crystal & space group & system & functional & remark & surface energy per unit area [J/m2] \\
\hline
TiFeRuSi & F-43m & (111) surface, no spin & DFT-r2SCAN & may be polar & 3.29 \\